Computed values

HfI4 on clean monoclinic HfO2(-111), intact molecule, surface coverage 0.76 nm^-2 / RPBE-D3//r2SCAN+rVV10 (remark: not checked against measurements) / ΔE_ads (negative means binding) -3.07 eV
indium gallium oxide (amorphous, 2 In per 1 Ga), Ga atom (neighbours O at 1.81, 1.87, 1.88 and 1.94 Å; nearest metal Ga at 2.89 Å; 2.6 Å from the defect) at an O vacancy (charge +2; the missing O was bonded to 2 In and 1 Ga; nearest metals Ga at 2.6 Å, In at 2.6 Å, In at 2.8 Å, In at 3.2 Å and In at 3.4 Å) / LAK ΔSCF on r2SCAN geometries (remark: not checked against measurements; a learned potential made the glass; includes a lasting rearrangement of the glass; without the cell's charged background, about 0.2 eV higher per unit of positive charge) / Ga 2p BE shift vs. mean Ga BE of the defect-free film 0.37 eV